Calculated properties

We ran DFT-r2SCAN on Hf3Mo2Ga3 (P63/mcm, #193) and found that its mean atoms-in-molecules (AIM) charge on Hf is 1.20 e, its mean atoms-in-molecules (AIM) charge on Mo is -0.01 e and its mean atoms-in-molecules (AIM) charge on Ga is -1.19 e.
We ran DFT-r2SCAN on LaCu2Al10 (Fmmm) and found that its mean atoms-in-molecules (AIM) charge on La is 1.26 e, its mean atoms-in-molecules (AIM) charge on Cu is -1.31 e and its mean atoms-in-molecules (AIM) charge on Al is 0.14 e.